1. AlGeO3 (P-31m), at a temperature of 600 K: r2SCAN frequency below which heat is carried in 100 nm grains (50%) 121 cm-1, frequency below which heat is carried in 100 nm grains (90%) 331 cm-1
2. Ba2CrNbO6 (P63/mmc): r²SCAN+U mean linear thermal expansion at 300 K 9.4 ppm/K, mean linear thermal expansion from 300 to 1000 K 10.5 ppm/K, fully quasi harmonic thermal expansion at 300 K 9.8 ppm/K, mean Gruneisen parameter at 300 K 1.66, thermal pressure at 300 K 4.1 MPa/K, zero point swelling 0.65 % of volume
3. V2Fe3Ge2 (R3m), at a temperature of 600 K: r2SCAN lattice thermal conductivity 9.0 W/(m K), isotopically pure lattice thermal conductivity 9.2 W/(m K), lattice thermal conductivity in 100 nm grains 6.7 W/(m K), lattice thermal diffusivity 2.8 mm²/s, isochoric heat capacity 3.26 MJ/(m³ K), heat capacity weighted anharmonic linewidth percent of frequency 0.81
4. Y3BiO6 (R-3): HSE06 electronic permittivity 4.12, refractive index 2.03, birefringence 0.019, reflectance below the gap 0.115, electronic polarisability 18.9 Å³ per formula unit